Calculated properties

DFT-r2SCAN run on GaCu4La [Cmmm, #65] finished: free-carrier plasma frequency = 4.98 eV, root-mean-square Fermi velocity = 5.56 ×10⁵ m/s, λ × ρ0 = 11.8 ×10⁻¹⁶ Ω m², minimum plasma energy ħω_p = 4.24 eV, max. plasma freq. = 5.48 eV, figure of merit ρλ along the optimal transport axis = 10.1 ×10⁻¹⁶ Ω m²
r²SCAN shifted to the HSE06 gap run on TlBi(SeO4)2 [R-3] finished: refractive index for 589 nm light polarised normal to the c axis = 1.96, index of refraction for c-polarized light (589 nm) = 1.98
r²SCAN+rVV10 run on Np2LiKTe4 [Cmcm, #63] finished: total magnetic moment per atom = 1.00 μB/atom
r²SCAN+rVV10 run on C10H10Cl2Cr2N2O6 [P2_1/c, #14] finished: electron effective mass in a direction tilted 3 degrees from the a axis = 2.3 mₑ, me* along b = 13 mₑ, electron effective mass at 3° from the normal to the ab plane = 17 mₑ